Computed values

the α-quartz silica(0001) surface (film thickness 5.5 Å) was studied in PBEsol+D3(BJ), where its ionisation energy equals 8.31 eV. Experimentally, SiO2 (amorphous) has an ionisation energy of 9.4 eV.

A neutral Au-on-Pt antisite in L12 PtAu3 in Pm-3m (32-atom cell, Pt-rich) was studied in PET-OMAD-S (machine-learned potential), where its energy of formation equals -0.20 eV.

Tin substituting for indium in rhombohedral InGaAsSb in R3m (substituted fraction x = 1/7) was studied in PBE (remark: doubtful), where its DOS near E_F (about ±0.4 eV) equals 0.142 states/eV per atom.

Within PBE+D3(BJ), a sheet of HfVS4 in P2/m (1 layer) is found to have a cleavage energy E_cl of 0.50 J/m².

Within LDA, monoclinic In3AlSb4 in Cm is found to have a cell volume per atom of 32.3 Å³ per atom.

Within PBEsol, a two-dimensional structure of SnBiSbSe4 is found to have a lattice constant a of 4.068 Å, a mean nearest-neighbour distance of 2.829 Å, a thickness between the outermost atoms of 10.63 Å and an average bond length from Sn to its 3 closest atoms of 2.753 Å.

Within PBE+D3(BJ), monoclinic Sb4SeTe5 in Cm is found to have an average interlayer distance d of 9.870 Å.

rhombohedral cobalt metastannate (CoSnO3) in R-3 was studied in rev-vdW-DF2, where its largest single-site spin moment (m_max) equals 2.572 μB.

Within PET-OMat-S (machine-learned potential), tetragonal MnFeGe4 in I422 is found to have a cell volume per atom of 14.7 Å³ per atom.

Within revPBE, the (11-20) surface of InBPAs in P3m1 (5.6 Å film) is found to have an ionisation energy of 4.73 eV.

Within PBE, orthorhombic Li4Ca4SbPAs2 in Fmm2 is found to have an average bond length from Sb to its 3 closest atoms of 2.632 Å.

Within PBE, a two-dimensional structure of Zr4N4Cl3I is found to have an average electron effective mass of 0.32 mₑ.

The (001) surface plane of monoclinic HZO (HfZrO4) in P21/c (film thickness 5.4 Å) was studied in PBEsol, where its calculated min. direct gap equals 3.582 eV.

the L11 PtAg(11-20) surface in R-3m (film thickness 9.7 Å) was studied in PBE (remark: doubtful: it includes the strain energy of another functional's geometry), where its surface energy σ equals 1.60 J/m².

Tin substituting for antimony in rhombohedral potassium metaantimonate (KSbO3) in R-3 (substituted fraction x = 1/8) was studied in PBE, where its lattice constant a equals 5.511 Å, its lattice constant c equals 18.51 Å, its average nearest-neighbor distance at the 6-coordinate dopant site equals 2.104 Å and its relative change in volume per atom equals 0.708 %.

the orthorhombic copper germanium selenide(100) surface (film thickness 8.0 Å) was studied in PBE+D3 (remark: doubtful), where its DOS near E_F (about ±0.2 eV) equals 0.177 states/eV per atom.

Within PET-MAD-S 1.6 (machine-learned potential), orthorhombic disilicon carbide (Si2C) in C2221 is found to have a ΔE_mix vs. P43212 Si and P43212 C of -75.14 meV per atom.

the bcc indium(001) surface (film thickness 11.2 Å) was studied in r2SCAN+rVV10, where its surface energy σ equals 0.59 J/m². In the lab, In (I4/mmm) shows a mean surface energy of 0.63 J/m² (generally measured just below melting point).

A neutral copper monovacancy in orthorhombic CuSn3O4 in Pmm2 (32-atom supercell) was studied in r2SCAN, where its DOS near E_F (about ±0.4 eV) equals 0.222 states/eV per atom.

Ga substituting for Ge in GeSi7 in R3m (under +1% of biaxial strain in the (0001) plane ({111} on the underlying cubic axes), 1 in 4) was studied in LDA, where its calculated largest energy gap near the Fermi level equals 0.233 eV and its calculated ε(lowest unoccupied) − ε(highest occupied) equals 0.000 eV.

CsKAg4Cl4IBr in Pm was studied in AM05 (remark: doubtful), where its directional harmonic mean hole mass ⟨1/m_h*⟩⁻¹ equals 2.365 mₑ.

Within PET-OMat-S (machine-learned potential), tetragonal Mn2FeNi in P4mm is found to have a cell volume per atom of 11.1 Å³ per atom.

A sheet of SnS2 was studied in PBE, where its electron affinity (EA) equals 5.42 eV.

Within LDA, a neutral chlorine monovacancy in tetragonal CsRbFCl in P4mm (32-atom supercell, referenced to the pure elements) (remark: doubtful: it includes the strain energy of another functional's geometry) is found to have an energy of formation of 4.72 eV.